Formula	Case	Method	Remark	¹⁷O C_Q [MHz]	Asymmetry parameter η of the electric field gradient tensor
amorphous InGaZnO4	O atom (bonded to 1 In, 1 Ga and 1 Zn; 1.66 Å from the defect) at interstitial H (charge +1; as a hydroxyl; nearest metals In at 2.4 Å, In at 2.7 Å, Zn at 2.8 Å, Ga at 2.8 Å and In at 2.9 Å)	r2SCAN	such values missed their lab check; a learned potential made the glass	-3.08	0.68